First-principles data

When Al3GeCN3 in Pm, #6 is calculated with HSE06, the magnetic moment is 0.0 μB/atom.
We ran r²SCAN on Sc2Si3O9 in P63/mcm, #193 and found that its ε_∞ is 3.15, its wavenumber of the lowest optical phonon at the Γ point is 60 cm-1 and its highest zone-centre vibrational frequency including the LO shift is 1185 cm-1.